## monoclinic C2H4N2NiO4 [P21/c, monoclinic]
r2SCAN+rVV10 results
remark: not the ground state; doubtful: it includes the strain energy of another functional's geometry
ΔHf: -0.85 eV per atom

## orthorhombic Mo2IrCu2Pt3 [Pmm2, orthorhombic]
vdW-DF-C09 results
remark: doubtful: it includes the strain energy of another functional's geometry
ΔHf: -0.13 eV per atom

## cubic MgNbCu2 [Fm-3m, cubic]
TPSS results
remark: doubtful: it includes the strain energy of another functional's geometry
ΔHf: 0.12 eV per atom

## cubic ZrOsCoGa [F-43m, cubic]
r²SCAN results
ΔHf: -0.37 eV per atom

## orthorhombic CsNbS3 [Amm2, orthorhombic]
GGA-PBEsol results
ΔHf: -1.04 eV per atom

## tetragonal Nb2Co2GaSb [I-42d, tetragonal]
MACE-MPA-0 (machine-learned potential) results
ΔHf: -0.30 eV per atom

## tetragonal LaAgIn4Ga2 [P4/mmm, tetragonal]
GGA-PBEsol results
ΔHf: -0.30 eV per atom

## orthorhombic Hf3MoCo2Ge3 [Amm2, orthorhombic]
GGA-PBEsol results
ΔHf: -0.66 eV per atom

## L21 TiPd2Al
LDA results
remark: doubtful: it includes the strain energy of another functional's geometry
ΔHf: -0.77 eV per atom

## tetragonal Cs2SnCl5Br [I4mm, tetragonal]
HSE results
ΔHf: -1.59 eV per atom

## tetragonal MnFe5Cd4 [P4/mmm, tetragonal]
GGA-PBEsol results
ΔHf: 0.33 eV per atom

## Hf3Ru4Al [R-3m]
rev-vdW-DF2 results
remark: doubtful: it includes the strain energy of another functional's geometry
ΔHf: -0.78 eV per atom

## Ge8H24N6NiO4 [P-1]
mBEEF results
remark: doubtful: it includes the strain energy of another functional's geometry
ΔHf: -0.08 eV per atom

## tetragonal La4Pb2O [I4/mmm, tetragonal]
BEEF-vdW results
remark: doubtful: it includes the strain energy of another functional's geometry
ΔHf: -1.19 eV per atom

## In4AlSb2As3 [R3m]
r²SCAN results
ΔHf: -0.32 eV per atom

## MgAuSb [P63/mmc]
GGA-PBEsol results
ΔHf: -0.16 eV per atom